According to DFT-r2SCAN, Cu2InMnSe4 [I-42m, #121] (remark: without LO-TO splitting) has a highest optical phonon frequency at Γ of 244 1/cm.
At the GLLB-SC level, ordered CdGe$_{0.5}$Si$_{0.5}$As$_2$ [I$\bar{4}$] shows a hole effective mass (harmonic mean over directions) of 0.084 mₑ.